Calculated properties

r2SCAN+D3(BJ)-ATM run on Sn2NbSe6 [C2/m] finished: formation energy per atom = -0.57 eV atom⁻¹
rev-vdW-DF2 run on Sn3Ta2SSe9 [P3m1], neutral vacancy on the Se sublattice (VSe) (site 2 of 9), 45-atom cell, μi = μi(pure element) finished: formation energy E_f = 2.60 eV
PBEsol run on Ga2SrBaF10 [C2] finished: formation energy per atom = -3.17 eV atom⁻¹
PET-OMAD-S (machine-learned potential) run on SnGe2Si2C [Cm] (remark: doubtful: the cell and its end members may not have kept one structure) finished: energy of mixing ΔE_mix (reference states: Ge3Si2C and Sn3Si2C, both in space group Cm) = 37.65 meV atom⁻¹
HSE06 run on ScSbSe2Te, As at the Te position (AsTe) (next to 3 Sb) in a sheet, sublattice concentration 1/6 finished: theoretical widest band gap in the vicinity of the Fermi level = 1.334 eV, theoretical electronic gap between occupied and empty levels = 0.000 eV
HSE06 run on (1 0 0) Pd2CaGeSi surface [I4mm], 8.4 Å slab finished: work function = 4.04 eV
r²SCAN run on V6HfGe6 [P6/mmm], W at the vanadium position (W_V), sublattice concentration 1/18 finished: unit cell dimension a = 5.162 Å, c lattice constant = 8.396 Å, avg. dopant–NN distance (10 neighbors) = 2.631 Å, volume change per atom = 0.545 %
HSE06 run on AuSnBi [F-43m], neutral Bi-on-Sn antisite, 24-atom cell finished: DOS within ~0.4 eV of EF = 0.321 states/eV per atom